First-principles data

* Ca$_{2}$TeF$_{2}$ (#139): r²SCAN density of states effective mass for electrons 2.8 m0, N$_{C}$ (300 K) 1.2e+20 per cm³, energy separation to the next conduction band 1.66 eV, effective mass of holes 0.53 m0, hole density-of-states effective mass 4.2 m0, effective density of states for holes at T = 300 K 2.1e+20 per cm³
* Zr$_{6}$Ga$_{3}$C$_{2}$N (#12): r²SCAN Zr 4d orbital occupancy per atom 2.8, band center ε_4d − E$_{F}$ of occupied Zr states -2.79 eV, Ga 4s orbital occupancy per atom 1.2, band center ε_4s − E$_{F}$ of occupied Ga states -6.15 eV, Ga 4p orbital occupancy per atom 2.2, band center ε_4p − E$_{F}$ of occupied Ga states -2.22 eV
* TlBr$_{2}$ (#88): r²SCAN+rVV10 formation energy per atom -0.7 eV per atom
* Mn$_{3}$Al$_{2}$B$_{2}$ (#65): r²SCAN distance between nearest boron atoms 1.75 Å, shortest Mn–B bond length 2.24 Å, shortest Al–B bond length 2.30 Å, shortest Mn–Al bond length 2.59 Å
* Bi$_{3}$Te$_{4}$O$_{10}$Cl$_{5}$ (#12): r²SCAN r2SCAN band gap without spin-orbit coupling 2.88 eV
* Ti$_{2}$Mn$_{3}$Al (#194): r²SCAN ⟨q$_{Bader}$⟩(Ti) 1.15 e, ⟨q$_{Bader}$⟩(Mn) -0.91 e, ⟨q$_{Bader}$⟩(Al) 0.43 e
* PaCr$_{2}$B$_{6}$ (#71): r²SCAN plasma frequency ω$_{p}$ 3.66 eV, rms Fermi velocity ⟨v_F²⟩^(1/2) 3.23 ×10⁵ m/s, product of resistivity and mean free path 12.9 ×10⁻¹⁶ Ω m², minimum plasma frequency 2.75 eV, maximum plasma frequency 4.27 eV, product of bulk resistivity and mean free path (ρ$_{0λ}$) along the optimal axis 9.78 ×10⁻¹⁶ Ω m²
* V$_{3}$Ir$_{4}$Zn (#123): r²SCAN N(E$_{F}$) with SOC 0.64 per eV per atom, cohesion energy calculated with SO coupling 5.63 eV per atom
* C$_{18}$H$_{6}$F$_{18}$N$_{2}$ (#2): r²SCAN+rVV10 C 2p orbital occupancy per atom 2.2, occupied C 2p band center relative to the valence band maximum -5.71 eV, H 1s orbital occupancy per atom 0.7, occupied H 1s band center relative to the valence band maximum -5.56 eV, N 2p orbital occupancy per atom 3.6, occupied N 2p band center relative to the valence band maximum -3.09 eV
* Hf$_{2}$CoGe$_{2}$ (#12): r²SCAN volume 16 Å3/atom
* CsKPoO$_{3}$ (#164): r²SCAN ⟨q$_{Bader}$⟩(Cs) 0.84 e, ⟨q$_{Bader}$⟩(K) 0.86 e, ⟨q$_{Bader}$⟩(Po) 1.95 e, ⟨q$_{Bader}$⟩(O) -1.22 e
* Sc$_{2}$Au$_{4}$Zn$_{5}$ (#69): r²SCAN unscreened Drude plasma frequency ħω_p 2.67 eV, lowest unscreened intraband plasma energy over electric-field directions 2.60 eV, lowest plasmon excitation energy 11.29 eV, negative of the ratio of the real to the imaginary part of the permittivity at 633 nm 0.27, fraction of incident sunlight absorbed by an opaque specimen 39 %, VLT (10 nm film) 26 %